Formula, System, Theory, Remark, Result
a-Al2O3 slab with 7.2 surface OH per nm², "reaction O-H* + RuO4 → O-RuO3(OH)*, supercell area of 1.11 nm²", rev-vdW-DF2//r²SCAN+rVV10, r2SCAN+rVV10 missed its lab check on barriers; includes a surface proton's move; one patch of a glass that a learned potential made; the slab has a lower form, energy barrier with respect to the adsorbed state 1.47 eV
"HfO2 (amorphous, 6.7 surface F per nm²)", "reaction F* + MoO2Cl2 → MoO2FCl2* (bound by one of its O in the place of that F), supercell area of 1.19 nm²", rev-vdW-DF2//r²SCAN+rVV10, r2SCAN+rVV10 missed its lab check on barriers; a lower path may exist; includes a rearrangement of the surface; one patch of a glass that a learned potential made; the slab has a lower form, energy barrier with respect to the adsorbed state 1.13 eV
"NH2/NH-terminated amorphous Si3N4 (4.3 NH2/nm², 4.3 NH/nm²)", "reaction N-H* + Ir(MeCp)(chd) → N-Ir(chd)* + MeCpH (Ir(MeCp)(chd) = (1,3-cyclohexadiene)(methylcyclopentadienyl)iridium), supercell area of 1.16 nm²", ωB97M-V//r²SCAN+rVV10, r2SCAN+rVV10 missed its lab check on barriers; a higher saddle may lie on the way; its edge-sharing tetrahedra may be unusually reactive; one patch of a glass that a learned potential made; the slab has a lower form, energy barrier with respect to the adsorbed state 2.25 eV; transition-state energy referenced to the reactants at infinite separation 1.18 eV
a-SiO2 slab with 4.1 surface OH per nm², "reaction C6H6O3P* + H* → C6H6 + HO3P* at a full inhibitor layer of phenylphosphonic acid (bound by PhPO3H2 + OH* → PC6H6O3* + H2O; 3.4 per nm²), supercell area of 1.45 nm²", HSE06-D3(BJ)//r²SCAN+rVV10, r2SCAN+rVV10 missed its lab check on layers' densities and losses; one patch of a glass that a learned potential made; other bonds change too; the slab has a lower form, activation barrier 3.48 eV; largest barrier from a minimum on the path itself 3.53 eV; ΔE_rxn to the adsorbed products 0.17 eV; energy of reaction to the separated products 0.69 eV; energy required to desorb the gaseous product 0.52 eV
clean ruthenium (0001) surface, "reaction Hf(NEtMe)4 → C12H31HfN4* + H* (by C-H scission; Hf(NEtMe)4 = tetrakis(ethylmethylamido)hafnium) at a full inhibitor layer of pyridine (bound by pyridine → pyridine*; 2.5 per nm²), supercell area of 1.57 nm²", r²SCAN+rVV10, "not checked against measurements; the inhibitors move aside, over an unknown barrier", energy barrier with respect to the adsorbed state 1.12 eV
"H/Si0.5Ge0.5(100)-(2×1) (two H per dimer, one on each atom)", "reaction Ge-H* + SiH3Cl → Ge-SiH3* + HCl, supercell area of 1.22 nm²", ωB97M-V//r²SCAN+rVV10, r2SCAN+rVV10 missed its lab check on barriers; one random arrangement of the alloy, energy barrier with respect to the adsorbed state 1.93 eV; transition-state energy referenced to the reactants at infinite separation 1.58 eV
bare TiN(100), "reaction C2H3O2* + H2 → AcOH + H* at a full inhibitor layer of acetic acid (bound by AcOH → C2H3O2* + ½ H2; 5.6 per nm²), 1.78 nm² cell", RPBE//r²SCAN+rVV10, r2SCAN+rVV10 missed its lab check on layers' densities and losses; a lower path may exist; the saddle may be that of another motion; the top comes before the co-reactant splits, energy barrier with respect to the adsorbed state 1.32 eV; transition-state energy referenced to the reactants at infinite separation 1.41 eV
clean copper (111) surface, "reaction C5H7N2* + H2 → IMe + H* at a full inhibitor layer of 1,3-dimethylimidazol-2-ylidene (bound by IMe → C5H7N2* + ½ H2; 3.4 per nm²), supercell area of 1.48 nm²", optB88-vdW//r²SCAN+rVV10, r2SCAN+rVV10 missed its lab check on layers' densities and losses; a higher saddle may lie on the way, energy barrier with respect to the adsorbed state 1.09 eV; transition-state energy referenced to the reactants at infinite separation 1.00 eV; largest barrier from a minimum on the path itself 0.84 eV
"Ge(100)-2×1:H, with a single H on every dimer atom", "reaction Ge-H* + HfCl4 → Ge-Cl* + HfHCl3, supercell area of 1.28 nm²", optB88-vdW//r²SCAN+rVV10, r2SCAN+rVV10 missed its lab check on barriers, energy barrier with respect to the adsorbed state 1.10 eV; transition-state energy referenced to the reactants at infinite separation 0.47 eV
"hydroxylated monoclinic ZrO2(-111), with 4.5 bridging OH per nm², carrying the product of O-H* + MoOCl4 → O-MoOCl3* + HCl", "reaction MoOCl3* + H2 → MoHOCl2* + HCl, 1.33 nm² cell", r²SCAN+rVV10, not checked against measurements, "energy barrier with respect to the adsorbed state 1.32 eV; transition-state energy referenced to the reactants at infinite separation 1.13 eV; ΔE, separated reactants → adsorbed products 1.09 eV; overall reaction energy, separated reactants to separated products 1.22 eV; energy required to desorb the gaseous product 0.13 eV"
"bare cubic TaN(100), distorted", "reaction Mo(cht)(CO)3 → C10H7MoO3* + H* (by C-H scission, on the surface's metal atoms; Mo(cht)(CO)3 = tricarbonyl(cycloheptatriene)molybdenum), 1.54 nm² cell", r²SCAN+rVV10, this method missed its lab check on barriers; a structure isn't fully relaxed; its electronic state is in doubt; the adsorbed molecule has a nearly broken bond; the ideal slab's distortion is peculiar to this cell, energy barrier with respect to the adsorbed state 0.93 eV
clean NiAl(110), "reaction MoOCl4 → MoOCl3* + Cl*, supercell area of 0.92 nm²", rev-vdW-DF2//r²SCAN+rVV10, r2SCAN+rVV10 missed its lab check on barriers, energy barrier with respect to the adsorbed state 0.01 eV; transition-state energy referenced to the reactants at infinite separation -2.77 eV
Mo(110) + (2×1)-O(3-fold hollow) at θ = 1/2, "reaction MoCl5 → MoCl4* + Cl* at a full inhibitor layer of butanethiol (bound by BuSH → C4H9S* + ½ H2; 5.0 per nm²), less one molecule per cell,, supercell area of 1.82 nm²", optB88-vdW//r²SCAN+rVV10, "not checked against measurements; an unconfirmed saddle; the adsorbed precursor is ionized, so this holds only at about one per cell; the reference layer relaxed to a lower form", energy barrier with respect to the adsorbed state 0.20 eV
hydroxyl-covered hexagonal La2O3(0001) (OH coverage 10.0 nm⁻²), "reaction C4H9S* + H* → BuSH at a full inhibitor layer of butanethiol (bound by BuSH + OH* → C4H9S* + H2O; 5.8 per nm²), supercell area of 1.20 nm²", optB88-vdW//r²SCAN+rVV10, "r2SCAN+rVV10 missed its lab check on layers' densities and losses; the slab has a lower form; the surface has many forms, and lower ones may exist", activation barrier 0.67 eV; ΔE_rxn to the adsorbed products 0.53 eV; energy of reaction to the separated products 1.51 eV; energy required to desorb the gaseous product 0.98 eV
clean tungsten (110) surface, "reaction C4H9S* → C4H9* + S* at a full inhibitor layer of butanethiol (bound by BuSH → C4H9S* + ½ H2; 6.1 per nm²), supercell area of 1.48 nm²", r²SCAN+rVV10, this method missed its lab check on layers' densities and losses, activation barrier 0.47 eV
"amorphous Ta2O5 with 4.7 OH per nm², carrying the product of Ru(PhEt)(Et-chd) → RuC8H12* + C8H10* (and then C8H10 leaves to the gas)", "reaction Ru(Et-chd)* + H2 → RuH(Et-chd·H)*, supercell area of 1.27 nm²", optB88-vdW//r²SCAN+rVV10, not checked against measurements; a barrierless path may exist; a lower path may exist; includes a rearrangement of the surface; one patch of a glass that a learned potential made; the precursor's own reaction is doubtful; the slab has a lower form, energy barrier with respect to the adsorbed state 0.81 eV
"amorphous WO3 with 4.1 OH per nm² (a model of tungsten's native oxide), carrying the product of O-H* + RuCp2 → O-Ru(C5H5)* + CpH", "reaction Ru(C5H5)* + H2 → RuH* + CpH, supercell area of 1.46 nm²", rev-vdW-DF2//r²SCAN+rVV10, not checked against measurements; one patch of a glass that a learned potential made; the precursor's own reaction is doubtful, "energy barrier with respect to the adsorbed state 1.10 eV; transition-state energy referenced to the reactants at infinite separation 1.02 eV; ΔE, separated reactants → adsorbed products 0.14 eV; overall reaction energy, separated reactants to separated products 3.41 eV; energy required to desorb the gaseous product 3.26 eV"
OH- and H-passivated Si(100)-(2×1) with one of each on every dimer and the OH groups lined up on a single side of the row, "reaction O-H* + RuCp2 → O-Ru(C5H5)* + CpH (RuCp2 = bis(cyclopentadienyl)ruthenium), supercell area of 1.18 nm²", ωB97M-V//r²SCAN+rVV10, r2SCAN+rVV10 missed its lab check on barriers, energy barrier with respect to the adsorbed state 2.61 eV; transition-state energy referenced to the reactants at infinite separation 1.70 eV
clean cobalt (0001) surface, "reaction Hf(OiPr)4 → Hf(OiPr)3* + OiPr* (Hf(OiPr)4 = tetraisopropoxohafnium), supercell area of 1.47 nm²", RPBE//r²SCAN+rVV10, r2SCAN+rVV10 missed its lab check on barriers, energy barrier with respect to the adsorbed state 0.59 eV; transition-state energy referenced to the reactants at infinite separation 1.73 eV